Task: estimate the rVV10 result for the point defect V_Se× (site 3 of 5) in HfZr₄Se₁₀ (space group C2/m) (supercell size: 30 atoms) (remark: doubtful).
Answer: net spin magnetic moment per cell 0.455 Bohr magnetons and largest on-site spin moment 0.049 Bohr magnetons

Task: estimate the r2SCAN+rVV10 result for the point defect V_Tl× in TlGaF₆ (space group R3̄) (supercell size: 32 atoms).
Answer: net spin magnetic moment per cell 3 Bohr magnetons and largest on-site spin moment 0.405 Bohr magnetons

Q: What does DFT-r2SCAN give for Co substituting for Si (site 3 of 3) in HP2-SiS2 (space group P21/c) (1 in 12)?
A: The net spin magnetic moment per cell is 3 Bohr magnetons and the largest on-site spin moment is 2.065 Bohr magnetons.

Task: estimate the DFT-r2SCAN result for a neutral Si interstitial in SnSi4 (space group Imma) (50-atom cell) (remark: doubtful).
Answer: net spin magnetic moment per cell 0.500 Bohr magnetons and largest on-site spin moment 0.108 Bohr magnetons

Q: What does HSEsol give for O substituting for N in UNCl (space group P4/nmm) (1 in 8)?
A: The net spin magnetic moment per cell is 17 Bohr magnetons and the largest on-site spin moment is 1.716 Bohr magnetons.

Task: estimate the PBEsol+U result for Se substituting for F in a sheet of UO2F2 (1 in 14).
Answer: net spin magnetic moment per cell 1 Bohr magnetons and largest on-site spin moment 0.589 Bohr magnetons

Task: estimate the DFT-PBEsol result for the point defect Fᵢ× in NaInTiF₆ (space group P312) (supercell size: 27 atoms).
Answer: net spin magnetic moment per cell 1 Bohr magnetons and largest on-site spin moment 0.193 Bohr magnetons

Q: What does DFT-PBEsol give for the point defect Mo_Ge in tetragonal Cu₂CdGeSe₄ (substitution level 1/5)?
A: The net spin magnetic moment per cell is 1.926 Bohr magnetons and the largest on-site spin moment is 1.196 Bohr magnetons.

Q: What does PBEsol+D3(BJ) give for the point defect V_Cd× (site 1 of 2) in Cd₂AlBiO₆ (space group R3) (supercell size: 40 atoms)?
A: The net spin magnetic moment per cell is 1.999 Bohr magnetons and the largest on-site spin moment is 0.144 Bohr magnetons.

Task: estimate the r2SCAN+D3(BJ) result for the point defect Vac_O× (next to 1 Hf and 2 V) in V₄HfTiO₁₀ (space group Amm2) (supercell size: 48 atoms).
Answer: net spin magnetic moment per cell 24 Bohr magnetons and largest on-site spin moment 1.603 Bohr magnetons

Task: estimate the LMBJ result for Na substituting for Si in stishovite (SiO2) (space group P42/mnm) (6.25% Na).
Answer: net spin magnetic moment per cell 3 Bohr magnetons and largest on-site spin moment 0.546 Bohr magnetons

Task: estimate the v2-sregTM result for the point defect Ti_Al (next to 1 Cl) in Al₂Te₂ClI (space group Cm) (substitution level 1/12).
Answer: net spin magnetic moment per cell 0.999 Bohr magnetons and largest on-site spin moment 0.859 Bohr magnetons

Task: estimate the optB86b-vdW result for the point defect Hg_Ag in CaAg₂S₂ (space group P3̄m1) (substitution level 1/18).
Answer: net spin magnetic moment per cell 0.924 Bohr magnetons and largest on-site spin moment 0.174 Bohr magnetons

Task: estimate the LAK result for the point defect Zr_Mg in cubic Mg₂Si (substitution level 1/32).
Answer: net spin magnetic moment per cell 1.999 Bohr magnetons and largest on-site spin moment 0.697 Bohr magnetons

Q: What does DFT-PBEsol give for Zr substituting for K in KNbO3 (space group Pm) (1 in 6) (remark: doubtful: the moment doesn't fit the electron count, so bands are partly filled on this k-mesh)?
A: The net spin magnetic moment per cell is 0.651 Bohr magnetons and the largest on-site spin moment is 0.059 Bohr magnetons.

Q: What does SCAN+rVV10 give for the point defect Nb_V in CaVO₂ (space group C2/m) (substitution level 1/8) (remark: doubtful: the run may have ended in a false, metastable or unconverged electronic or spin state)?
A: The net spin magnetic moment per cell is 2 Bohr magnetons.